## CdZnTe2(112) [zincblende (110)] with an AlSb(110) overlayer
r²SCAN+rVV10 results
separation work: 1.13 J m⁻²
shortest film–substrate distance: 2.62 Å
interfacial dipole shift: 0.103 eV

## SrGd2O4(100) with a SrF2(111) overlayer, lattice match 3
r²SCAN+rVV10 results
separation work: 0.450 J m⁻²
shortest film–substrate distance: 2.34 Å
interfacial dipole shift: 0.610 eV

## K2PtCl4(001) with a RbBr(100) overlayer
r²SCAN+rVV10 results
separation work: 0.211 J m⁻²
shortest film–substrate distance: 3.20 Å
interfacial dipole shift: 0.712 eV

## NiAs(10-10) with a bcc W(110) overlayer
r²SCAN+rVV10 results
separation work: 3.28 J m⁻²
shortest film–substrate distance: 2.48 Å
contact potential difference Φ(W) − Φ(NiAs): -0.0171 eV

## Sm2O2Se(01-11) with a Na2S(111) overlayer
r²SCAN+rVV10 results
separation work: 0.458 J m⁻²
shortest film–substrate distance: 2.23 Å
interfacial dipole shift: -1.10 eV

## CsBr(110) with a Mg2Si(110) overlayer, lattice match 2
r²SCAN+rVV10 results
separation work: 0.329 J m⁻²
shortest film–substrate distance: 2.62 Å
interfacial dipole shift: 1.98 eV

## CaTiO3(001) with a CaF2(110) overlayer
r²SCAN+rVV10 results
separation work: 1.02 J m⁻²
shortest film–substrate distance: 2.26 Å
interfacial dipole shift: -0.661 eV

## ZnGa2O4(110) with a ScF3(110) overlayer, lattice match 2
r²SCAN+rVV10 results
separation work: 1.76 J m⁻²
shortest film–substrate distance: 1.95 Å
interfacial dipole shift: 1.40 eV

## I-42d AgInTe2(001) on F-43m CdTe(100), fit 2
r²SCAN+rVV10 results
separation work: 1.37 J m⁻²
shortest film–substrate distance: 2.79 Å
interfacial dipole shift: -0.134 eV

## Pcca BiGaO3(001) on P63mc GaN(11-20)
r²SCAN+rVV10 results
separation work: 1.98 J m⁻²
shortest film–substrate distance: 1.89 Å
interfacial dipole shift: 0.194 eV

## Ta(110) coating on Al-terminated Ti2AlC(0001)
r²SCAN+rVV10 results
ideal work of separation (W_sep): 4.16 J m⁻²
work of adhesion (limited to the metal's work of cohesion): 4.16 J m⁻²
wetting angle: 63.0 deg
metal–substrate distance: 2.27 Å

## C2/m MgMoO4(110) on F-43m CdS(110)
r²SCAN+rVV10 results
separation work: 0.386 J m⁻²
shortest film–substrate distance: 2.34 Å
interfacial dipole shift: -0.606 eV